Calculated properties

aqueous [Ni(NH3)5(H2O)]³⁺, octahedral, doublet
functional: B3LYP-D4/C-PCM with no outer waters
minimum Ni–N_ammine distance: 1.944 Å
longest Ni–N(ammonia) bond length: 2.120 Å
d(Ni–OH2): 2.223 Å